* InGaAl8N10 in P4/m: MS0 ΔHf -0.99 eV per atom
* Ir2PbGe in Pmc21: PET-OMAD-S (machine-learned potential) ΔHf 0.09 eV per atom
* Zr4V8W4CN7 in Fmm2: DFT (r2SCAN) ΔHf -0.80 eV per atom
* Mg4Au3In in R-3m: revTPSS (remark: doubtful: it includes the strain energy of another functional's geometry) ΔHf -0.43 eV per atom
* hexagonal lithium iodate: SevenNet-0 (machine-learned potential) ΔHf -1.04 eV per atom [observed: formation enthalpy -120.31 kcal/mol (298 K)]
* Cu2TaNb3Sb6 in Fmm2: PET-OMAD-S (machine-learned potential) ΔHf -0.22 eV per atom
* Sr2Ag2ZrSe5 in C2/m: OFR2 (remark: doubtful: it includes the strain energy of another functional's geometry) ΔHf -1.32 eV per atom
* Cu2CdSiTe4 in Aem2: DFT (LDA) (remark: doubtful: it includes the strain energy of another functional's geometry) ΔHf -0.05 eV per atom
* IrAu2Zn5 in I4/mmm: DFT (LDA) (remark: doubtful: it includes the strain energy of another functional's geometry) ΔHf -0.21 eV per atom
* SmRh in Pm-3m: DFT-PBEsol ΔHf -0.44 eV per atom
* CeCu2Si2 in I4/mmm: DFT-PBEsol ΔHf -0.60 eV per atom
* Ca2Au2AsSb in P3m1: hybrid DFT (HSE06) (remark: doubtful: it includes the strain energy of another functional's geometry) ΔHf -0.89 eV per atom
* aluminum oxide in P63/mmc: DFT-PBEsol ΔHf -3.00 eV per atom [observed: Al2O3 (corundum (α), R-3c): formation enthalpy -399.09 kcal/mol (298 K)]
* BaSrMg12Zn8 in P-6m2: PET-OMAD-S (machine-learned potential) ΔHf -0.12 eV per atom
* Ti4Al3 in P63/m: hybrid DFT (HSE06) (remark: doubtful: it includes the strain energy of another functional's geometry) ΔHf -0.37 eV per atom
* Al2Se5 in C2/m, two-dimensional (2D) nanosheet, layer count 1: DFT (LDA) (remark: doubtful: it includes the strain energy of another functional's geometry) ΔHf -0.53 eV per atom
* Sr5Se4Te in I4/m: DFT (r2SCAN) ΔHf -2.30 eV per atom
* Sc6As4TeS in C2/m: MS1 ΔHf -1.52 eV per atom
* Ir4Co in I4/m: hybrid DFT (HSE06) (remark: doubtful: it includes the strain energy of another functional's geometry) ΔHf -0.06 eV per atom
* Ta4CoIr3Ge4 in R3m: hybrid DFT (HSE06) (remark: doubtful: it includes the strain energy of another functional's geometry) ΔHf -0.34 eV per atom
* Zr3S2TeSe3 in P1: SOGGA11 (remark: doubtful: it includes the strain energy of another functional's geometry) ΔHf -1.38 eV per atom
* In3GaAl4N2P6 in Cm: MACE-MPA-0 (machine-learned potential) ΔHf -0.29 eV per atom
* Y3PdAg2 in P4/mmm: PET-MAD-S 1.6 (machine-learned potential) ΔHf -0.52 eV per atom
* CdSnS2 in P63mc: hybrid DFT (HSE06) ΔHf -0.48 eV per atom
* Cu2HgSnS4 in Pmn21: optB88-vdW ΔHf -0.40 eV per atom
* MgRuAs in P-62m: DFT-PBEsol ΔHf -0.38 eV per atom
* YIr2O6 in P-31m: DFT (r2SCAN) (remark: not the ground state) ΔHf -1.66 eV per atom
* Mo2Se3Te in C2/m: r²SCAN+D3(BJ) ΔHf -0.63 eV per atom
* Fe2AlB2 in P4/mbm: DFT (r2SCAN) ΔHf -0.30 eV per atom
* IrAsTe in P213: hybrid DFT (HSE06) ΔHf -0.67 eV per atom
* Ca2Ni2Zn in Immm: r²SCAN-L (remark: doubtful: it includes the strain energy of another functional's geometry) ΔHf -0.25 eV per atom
* SrAuP in I-4m2: DFT (LDA) (remark: doubtful: it includes the strain energy of another functional's geometry) ΔHf -0.89 eV per atom